First-principles data

Task: estimate the r2SCAN ΔSCF result for a metal with a share of the trapped electrons at an O vacancy holding one H (charge -1; with two electrons trapped on metals) in InGaZnO₄ (amorphous, quench rate = 3 K/ps) (remark: not checked against measurements; a learned potential made the glass; most sites may ionize in a larger cell; most sites are probably less stable than at charge +1).
Answer: 1-sigma scatter of the Zn 2p core-electron binding energy shift (ΔCEBE) across 6 sites where the atom concerned is zinc 0.22 eV

Task: estimate the HSE06 ΔSCF on r2SCAN geometries result for a metal with a share of the trapped electrons at an O vacancy holding one H (charge -1; with two electrons trapped on metals) in amorphous In-Ga-Zn-O (In:Ga:Zn = 5:1:6) (remark: not checked against measurements; a learned potential made the glass; most sites may ionize in a larger cell; most sites are probably less stable than at charge +1).
Answer: 1-sigma scatter of the Zn 2p core-electron binding energy shift (ΔCEBE) across 5 sites where the atom concerned is zinc 0.19 eV

Task: estimate the r2SCAN ΔSCF result for the nearest metal to an H on metal at an O vacancy holding two H (charge +2) in amorphous In-Ga-Zn-O (In:Ga:Zn = 1:1:2) (remark: not checked against measurements; a learned potential made the glass; some sites include a lasting rearrangement of the glass).
Answer: 1-sigma scatter of the Zn 2p core-electron binding energy shift (ΔCEBE) across 4 sites where the atom concerned is zinc 0.26 eV

Q: What does HSE06 ΔSCF on r2SCAN geometries give for the nearest metal to an H on metal at interstitial H (charge -1) in amorphous In-Ga-Zn-O (In:Ga:Zn = 2:1:3) (remark: not checked against measurements; a learned potential made the glass; some sites aren't minima in HSE06; most sites probably have a lower form)?
A: The 1-sigma scatter of the Zn 2p core-electron binding energy shift (ΔCEBE) across 4 sites where the atom concerned is zinc is 0.47 eV.